monoclinic gallia, F_O-V_Ga pair, charge -1, spin 1/2, on the Ga site with 4 O at a mean 1.84 Å and the O site with 3 Ga at a mean 1.91 Å, about Cs symmetry, nucleus: Ga with 6 O at 1.91 to 2.09 Å, 1.97 Å from the atom with the most spin, mean of 2 alike / DD-PBE0 on HSE06 geometries / CQ(⁶⁹Ga) 11.8 MHz / Voronoi spin population of the atom -0.007 electrons
wurtzite gallium mononitride, V_Ga-Fᵢ pair, charge -1, spin 1/2, about C1 symmetry, nucleus: Ga with 4 N at 1.93 to 1.95 Å, 1.93 Å from the atom with the most spin / HSE06 (remark: the sign means little, as η is near 1) / CQ(⁶⁹Ga) 10.7 MHz / electric field gradient asymmetry parameter 0.96
indium gallium zinc oxide (P2/m), V_In-V_O pair, Ga and Zn ordered in rows, charge 0, spin 1/2, on the In site with 6 O at a mean 2.19 Å and the O site with 3 In and 1 Zn at a mean 2.12 Å, about Cs symmetry, nucleus: Ga with 5 O at 1.86 to 2.22 Å, 4.61 Å from the atom with the most spin, mean of 2 alike / r2SCAN on HSE06 geometries / CQ(⁶⁹Ga) -9.75 MHz / Voronoi spin population of the atom 0.000 electrons